Computed values

When Fe7CoN in I-4m2 is calculated with r2SCAN meta-GGA, the volume is 11.2 Å³ per atom.

We ran PBE against the same mixture on MgBe4S5 in I-4 (compare: mixture) and found that its energy in PBE above the mixture of its competing phases is 44 meV per atom.

We ran r2SCAN+U on PbNiSi2O6 in C2/c and found that its volume is 11.7 Å³ per atom.

When Li5SmZn2 in P4/mmm is calculated with r2SCAN meta-GGA, the density is 3.27 g/cm³ and the states at Fermi level is 0.544 per eV per atom.

When ThOS (thorium oxide sulfide) in P4/nmm is calculated with DFT (PBE), the net moment is 0.00 μB per atom.

When LiSrAs in Pnma is calculated with HSE06 hybrid DFT, the calculated least direct gap is 1.72 eV.

When HfOSe in P2_13 is calculated with DFT (PBE), the energy of formation is -2.33 eV per atom.

When SnS2 (stannic sulfide) in I-42d is calculated with r2SCAN meta-GGA, the volume is 28.9 Å³ per atom.

When BaMnS2 in P4/nmm (double counting: following, kelvin: 600) is calculated with PBEsol+DMFT at 600 K, paramagnetic, the gap of the paramagnet by DMFT is 1.5 eV, the paramagnet's largest lasting local moment along one axis by DMFT is 4.7 μB and the largest instantaneous local moment along one axis by DMFT is 4.70 μB.

When NaAlS2 in R-3m is calculated with HSE06, on the structure from HSEsol, the electronic permittivity in HSE06 is 4.76.

We ran DFT-LDA on Gd2Mg3Tl3 in Fmmm and found that its energy of formation is -0.33 eV per atom.

When Bi3O4Cl in P4/mmm is calculated with DFT (PBE), the net moment is 0.00 μB per atom.

When Tl2HgSnS4 in I-42m is calculated with an optimally tuned hybrid with spin-orbit coupling, the calculated band gap is 1.43 eV.

When Cs3Ag2AuBi2 in C2/m is calculated with DFT (PBE), the energy of formation is -0.33 eV per atom.

We ran r2SCAN meta-GGA on Ca5Sn3 in I4/mcm and found that its density is 3.76 g/cm³, its energy above competing phases is 40 meV/atom, its cohesive energy is 3.25 eV/atom and its states at Fermi level is 0.74 per eV per atom.

When TlCaHfF7 in Cmcm is calculated with r2SCAN meta-GGA, the volume is 16.2 Å³ per atom.